Computed values

Within PET-MAD-S 1.6 (machine-learned potential), Pb4Zn2SeTe5 (Pm) (-2.4% biaxial strain in (010), no Poisson relaxation) is found to have a strain energy per atom of 7.868 meV atom⁻¹ and a half-trace of the in-plane stress tensor (compression negative) of -1.655 GPa.
Within HSE06@PBE, ZnAl6SiN8 (Pm) (biaxial ε∥ = -0.75%, (010) plane) is found to have a calculated direct band gap of 5.247 eV.
Within PBEsol, Ag2CuAl (Pmm2) is found to have a N(E) within ~0.2 eV of EF of 0.309 states/eV per atom.
Within PBE, a 2D form of BiSbTe3 is found to have an electron affinity (EA) of 4.47 eV.